First-principles data

HSE06 gives a K₂S₃(100) slab [Cmc2₁] (14.3 Å thick) an EA of 2.78 eV.

PBEsol gives the (11-20) surface of LiSn3BiTe5 [R3m] (6.6 Å film) an EA of 4.27 eV.

HSE06@PBE predicts that a CdHgS₂(112̄0) slab [R3m] (6.2 Å thick) has an EA of 4.19 eV.

PBEsol predicts that a Pb₃Sn₂SeTe₄(110) slab [I4/mmm] (9.5 Å thick) has an EA of 3.92 eV.

r2SCAN+rVV10 predicts that a SrVZnF₆(112̄0) slab [P312] (8.1 Å thick) has an EA of 2.65 eV.

PBEsol gives a CsPbBr₃(100) slab [Cmcm] (4.5 Å thick) an EA of 2.92 eV.

PBEsol predicts that the (110) surface of NaLi2Sb [Fm-3m] (7.2 Å film) has an EA of 3.48 eV.

HSE06+D3 predicts that a 2D slab of Ca₂CdI₆ [P3̄1m] (layer count 4) (remark: doubtful: the cell may not be fully relaxed) has an EA of 3.61 eV.

HISS+SOC predicts that a (112̄0)-oriented film of CdInSbSe (roughly 9 angstroms thick, using the ordered phase's crystallographic axes) has an EA of 3.65 eV.

r2SCAN predicts that a Sc₄N₂Se₃(010) slab [C2/m] (5.5 Å thick) has an EA of 3.60 eV.

HSE06 predicts that a 2D slab of Mo₂SSe₂Te (remark: doubtful) has an EA of 3.90 eV.

r2SCAN gives a neutral vacant Ga site (VGa) in a sheet of GaSF (48-atom simulation cell) (remark: doubtful) an EA of 6.15 eV.